First-principles data

formula; system; method; remark; result
interstitial Ga near the interface of amorphous HfO2 on amorphous In3GaZn2O8; 3.5 Å into the amorphous HfO2 from interface 1, bonded to 5 O at charge +3, bonded to 1 Hf + 3 O at charge +1; HSE06; "one site in one model; one charge is only metastable; not converged with the cell's size; this method missed its lab check; includes rebonding"; "ε_vert(+2→+3) − E_VBM(a-In3GaZn2O8) 1.11 eV; relaxation energy after the vertical transition from charge +2 to +3 2.29 eV; configuration coordinate displacement ΔQ for the +3/+2 transition 8.6 amu^½ Å"
interstitial O near the interface of amorphous Al2O3 on amorphous In3GaZn2O8; 2.5 Å into the amorphous In3GaZn2O8 from interface 2, bonded to 1 Ga + 2 In + 1 Zn at charge +1, bonded to 3 In + 1 Zn at charge -2; HSE06; "one site in one model; a metastable level; the glass itself may hold the carrier; not converged with the cell's size; this method missed its lab check; includes rebonding"; "ε_vert(-2→-1) − E_VBM(a-In3GaZn2O8) 0.10 eV; relaxation energy after the vertical transition from charge -2 to -1 1.23 eV; configuration coordinate displacement ΔQ for the -1/-2 transition 16.4 amu^½ Å"